With optB88-vdW on rev-vdW-DF2 geometries, we obtain for an ordered monolayer of the carboxylic acid C3H6O2 (R-COOH → RCOO* + ½ H2, R = ethyl) on unmodified ruthenium (0001) (remark: this kind of calculation missed its lab check) a packing density with the lowest energy per molecule among 3.97, 4.54 and 5.29 of 4.54 molecules/nm². Calculations on [MoO(O<sub>2</sub>)<sub>2</sub>(OH)(H<sub>2</sub>O)]⁻(aq) (pentagonal bipyramidal, singlet, ligand bound by 4 O; ligand, in any protonation state: peroxide) with B3LYP-D4/C-PCM with 12 explicit outer waters yield an average Mo–O(ligand) bond length of 1.958 Å, a ⟨r(Mo–O<sub>oxo</sub>)⟩ of 1.683 Å, a mean bond length ⟨Mo–OH⟩ of 1.973 Å, an average Mo–O distance to the coordinated water molecules of 2.537 Å, a no. of H-bonds donated to outer H₂O of 3 and a n<sub>HB</sub> accepted from outer-shell waters of 5. Calculations on an H atom (neighbours In at 1.80 Å (which has 4 O), In at 2.29 Å (5 O); nearest O at 2.64 and 2.67 Å) at an O vacancy holding two H (charge +2; as one H on metal and a hydroxyl; the missing O was bonded to 2 In, 1 Ga and 1 Zn; nearest metals In at 1.6 Å, Ga at 2.4 Å, In at 2.5 Å, Zn at 2.8 Å and In at 3.7 Å) in amorphous In-Ga-Zn-O (In:Ga:Zn = 4:1:1) with HSE06 on r2SCAN geometries (remark: such values missed their lab check, which had only other elements; a learned potential made the glass) yield a ²H quadrupole coupling constant C_Q of 0.051 MHz and a quadrupolar asymmetry parameter η<sub>Q</sub> of 0.19. Calculations on Sn-alloyed polar Pca2₁ Hf<sub>0.5</sub>Zr<sub>0.5</sub>O<sub>2</sub> with Sn on 18.8% of cation sites (stress-free, one Hf<sub>13</sub>Zr<sub>13</sub>Sn<sub>6</sub>O<sub>64</sub> SQS, monodomain, 1 = long axis, 3 = polarization direction with fluorite as the nonpolar reference) with DFT-HSE06 (remark: not checked against measurements) yield an elastic stiffness constant C<sub>44</sub> of 89 GPa, an elastic stiffness constant C<sub>55</sub> of 39 GPa and an elastic stiffness constant C<sub>66</sub> of 104 GPa.